Simulation summary

Calculations on gaseous BeCl (name: beryllium monochloride) with ωB97M-V//ωB97X-D3(BJ) yield a Be 2s share of the extra electron's orbital in the relaxed anion of 77 %, a Cl 3p share of the extra electron's orbital in the relaxed anion of 7 %, a share of the extra electron's orbital in the relaxed anion that lies outside the free atoms' occupied shells of 14 % and a root-mean-square radius of the extra electron's orbital in the relaxed anion of 2.1 Å.